Formula  Space group  Case  Method  Remark  Electron affinity χ [eV]
ordered PtSe1.5Te0.5  C2/m, monoclinic  2D sheet, 2 layers  HSE06  doubtful: this k-mesh is coarse for a metal  4.44